Computed values

## Co3Ir2Si5 (C2/m)
HSE06 results
density of states within about 0.2 eV of the Fermi level: 0.308 states/eV per atom

## Zr₂PtIr₃Si₄ (#115)
HSE06 results
volume: 16 Å³ per atom

## IrCo₄Ni (#156)
LDA results
magnetic moment: 1.1 μB per atom

## Fe4CoSn2 (R-3m), at 12 GPa
SCAN+rVV10 results
magnetic moment: 1.6 μB per atom

## C16H14IN3S2 (P1), at 4.5 GPa
PBEsol+D3 results
remark: doubtful
hole mass (harmonic mean over directions): 5.744 m_e

## La₈P₄Se₂S (#12)
PBEsol results
density of states within about 0.4 eV of the Fermi level: 0.588 states/eV per atom

## In₆AlSb₇ (#160), +1.5% [11̄00] uniaxial strain
r2SCAN results
mean transverse strain: -0.388 %

## Cs₂SiF₆ (#225)
PBE0@PBE results
calculated band gap: 10.3 eV

## Cs₃AsS₄ (#217)
r2SCAN+D3(BJ)-ATM results
calculated smallest direct gap: 2.685 eV

## Na₃ClI₂ (#44)
r2SCAN results
calculated band gap: 4.2 eV

## Mg₆RuS₆O₂ (#139)
TM results
largest spin moment on one atom: 1.465 μB

## BaSrHfS₄ (#11)
PBEsol results
electron effective mass: 0.61 electron masses